Simulation summary

Task: estimate the optPBE-vdW result for tantalum substituting for zirconium (Ta<sub>Zr</sub>) in zirconium titanium molybdenum carbide ZrTiMo<sub>2</sub>C<sub>4</sub> (P-1, #2) (1 of 4 replaced).
Answer: DOS near E<sub>F</sub> (about ±0.4 eV) 0.329 states/eV per atom

Task: estimate the PBEsol result for the (001) surface of Au-Cu compound Au<sub>3</sub>Cu<sub>2</sub> (C2/m, #12) (t<sub>film</sub> = 8.9 Å) (remark: doubtful: the k-mesh, or the interpolation on it, may be too coarse).
Answer: DOS near E<sub>F</sub> (about ±0.2 eV) 0.270 states/eV per atom